DFT results

hexagonal gallium nitride, As_{N}-Fᵢ, charge 0, spin 1/2, about Cs symmetry, nucleus: Ga with 3 N at 1.90 to 1.92 Å and 1 As at 2.31 Å, 2.31 Å from the atom with the most spin by DD-PBE0 on HSE06 geometries (remark: this charge is never the stable one; the isotropic part lacks core polarization) => isotropic ⁶⁹Ga hyperfine coupling a 78.8 MHz, axial ⁶⁹Ga hyperfine coupling b (A∥ = a + 2b) 54.7 MHz